First-principles data

Formula	Symmetry	System	measured	Functional	Remark	Work function [eV]
BaSrF2	-	(11-20) film, about 9 Å thick (on the ordered crystal's own axes)	-	DFT-r2SCAN	-	2.21
ZrRh2	-	(100) film, about 11 Å thick, with Ru for the outermost Rh	-	DFT-PBEsol	-	4.00
Ti3Cu4Si2	P-62m	(10-10) surface, 15.7 Å film	-	DFT-HSE06	-	3.57
MgRhSi2 (010) surface	Cmcm	13.4 Å thick film	-	v2-sregTM	-	3.76
Pd7In3 (110) surface	C2/m	7.8 Å thick film	-	DFT-PBEsol	-	4.61
Ni8Sb (001) surface	I4/mmm	5.4 Å thick film	-	DFT-PBEsol	-	4.91
NbSn2S6	-	neutral S vacancy (next to 1 Nb and 2 Sn) in a sheet, simulation box of 27 atoms	-	optB88-vdW	doubtful	5.90
CaPd4Ge2 (001) surface	P42/mnm	9.6 Å thick film	-	DFT-PBEsol	-	4.18
MgAg2Cu	-	(110)-oriented film, thickness of about 11 Å, with substitution of the outermost Ag by Cd	-	DFT (LDA)	doubtful	4.14
NbWO4 (110) surface	I41md	7.3 Å thick film	-	HISS	-	4.86
Ta2NbAsP2 (010) surface	Amm2	10.0 Å thick film	-	vdW-DF	-	4.27
BaAuGe2 (001) surface	Cmcm	8.9 Å thick film	-	TASK	-	2.99
Ni2Si (dinickel silicide)	P-62m	(10-10) slab, 5.5 Å thick film	Ni2Si (Pnma): work function 4.9 eV	DFT-r2SCAN	-	4.99
CuInGa3 (010) surface	P21/m	5.8 Å thick film	-	HSEsol	-	4.49
Mg3RhPt2 (10-10) surface	P-3m1	11.4 Å thick film	-	DFT-PBEsol	-	4.14
C14 CeOs2	P63/mmc	(10-10) surface, 4.6 Å film	-	DFT-r2SCAN	-	2.86
AgCuF3 (001) surface	Pnma	5.5 Å thick film	-	DFT-PBEsol	doubtful	6.23
Sr2PdCuAs4	-	(110)-oriented film, thickness t ≈ 8 Å (ordered-cell indices), Pt substitution at the outermost Pd sites	-	optB88-vdW	-	3.98
LuSn2	-	(001)-oriented film, thickness of about 8 Å, with substitution of the outermost Lu by Y	-	vdW-DF-C09	-	3.59
In	P63/m	(10-11) surface, 8.2 Å film	In (phase not stated): work function 4.12 eV (polycrystal or average over low-index faces)	BLYP	-	3.41
V2WCr3 (100) surface	Cmmm	6.2 Å thick film	-	DFT-PBEsol	-	4.92
SrLa2 (10-11) surface	P-3m1	18.6 Å thick film	-	DFT-PBEsol	-	2.73
Sc3TiIr4 (110) surface	P4/mmm	10.9 Å thick film	-	DFT-PBEsol	-	4.24
Ni3Ge4	C2/m	(001) surface, 9.3 Å film	-	DFT (LDA)	-	4.44